DFT results

At the PBEsol ΔSCF on r2SCAN geometries level, the tantalum-vacancy pair (Ta_W–V_W) in 2H-WS₂ (2H polytype, at the measured lattice, charge -1, atom: Ta with 6 S at 2.40 to 2.46 Å and 1 W at 3.05 Å, part of the defect) (remark: such values missed their lab check, which had only other elements; the frozen core may make Ta's shifts 10 to 20% too large) shows a core-level Ta 4f binding-energy shift (relative to Ta on W's site at charge -1) of 0.31 eV.